Calculated properties

| Crystal | Space group | Theory | Remark | Result | measured |
|---|---|---|---|---|---|
| Li2B2Se5 | C2/c | the Wannier-Mott model (on r²SCAN's masses and permittivity) | by the Wannier-Mott model | calculated binding energy of the exciton associated with the optical gap 0.15 eV | - |
| Au4NaF5 | No. 87 | r²SCAN+rVV10 | - | V/N 14.1 Å³ per atom | - |
| As16S17 | No. 1 | r²SCAN | - | total magnetic moment per atom 0.00 μ_B/atom | - |
| Ti5Sr5O13 | No. 83 | r²SCAN | the magnetic order is undecided | total magnetic moment per atom 0.17 μ_B/atom | - |
| Pt4Mn | No. 65 | r²SCAN | - | enthalpy of formation -0.42 eV atom⁻¹ | - |
| Fe4K2O7 | No. 162 | G0W0@HSE06 | - | smallest same-spin direct gap from G0W0 on top of HSE06 4.15 eV; exchange splitting of the conduction band minimum from G0W0 on top of HSE06 0.00 eV; G0W0 quasiparticle band gap with an HSE06 starting point 4.07 eV; valence band edge spin splitting (HSE06+G0W0) 0.00 eV | optical gap = 1.44 eV (hexagonal, powder, from absorption edge at 858 nm, UV-visible diffuse reflectance) |
| SrV2H6 | P6/mmm | r²SCAN | - | enthalpy of formation -0.41 eV atom⁻¹ | - |
| Pt2Mn | No. 141 | r²SCAN | - | density 16.51 g/cm^3; decomposition energy (negative if stable) 1 meV atom⁻¹; crystal binding energy relative to isolated atoms 5.46 eV atom⁻¹; total DOS at the Fermi energy 0.35 per eV per atom | - |